Simulation summary

## hexagonal Hf2TiAl3(10-10) slab (P63/mmc), 4.6 Å thick film
DFT (r2SCAN) results
mean NN distance: 2.717 angstrom
film thickness (nucleus to nucleus): 3.307 angstrom
smallest interatomic separation: 2.624 angstrom

## monoclinic BaScAuS3 (P21/m), V_S^0 center (next to 1 Au and 2 Sc), 48-atom simulation cell, with respect to the elemental phases
PET-OMAD-S (machine-learned potential) results
E_f: 2.27 eV

## monoclinic ScHf2ZrN4 (P2/m), C_N center (next to 3 Hf, 1 Sc and 2 Zr), 1 in every 16 substituted
DFT (r2SCAN) results
unit cell dimension a: 5.560 angstrom
b lattice parameter: 3.209 angstrom
length of lattice vector c: 5.567 angstrom
mean dopant-site bond length (CN = 6): 2.253 angstrom
relative variation of the volume per atom: 0.589 %

## triclinic ZnIn2S2Se2 (P1), P_Se center (site 2 of 2), 1 in every 10 substituted
DD-RSH-CAM results
theoretical largest eigenvalue gap in the neighborhood of the Fermi level: 1.877 eV
theoretical gap between the highest occupied and lowest unoccupied levels: 1.877 eV
total magnetization of the cell: 1 μ_B
maximum atom-resolved spin moment: 0.482 μ_B

## Ti6Rh7Al16 (Fm-3m), Co substituting for Rh (site 1 of 2), 1 in 7
DFT (r2SCAN) results
unit cell dimension a: 11.99 angstrom
mean dopant-site bond length (CN = 8): 2.430 angstrom
relative variation of the volume per atom: -1.335 %

## trigonal Hf3PtSe8 (P-3m1), V_Hf^0 center (site 2 of 2), 36-atom simulation cell, with respect to the elemental phases
BEEF-vdW results
remark: doubtful: it includes the strain energy of another functional's geometry
E_f: 6.87 eV

## BaTiO3 (Amm2), neutral Ti-on-Ba antisite, 30-atom cell
DFT (r2SCAN) results
total magnetization of the cell: 1.998 μ_B
maximum atom-resolved spin moment: 1.235 μ_B

## Cd2Zn3S2Te3 (Cm), Ga substituting for Cd (next to 4 Te), 1 in 6
DFT (r2SCAN) results
substitution energy E_sub: 0.80 eV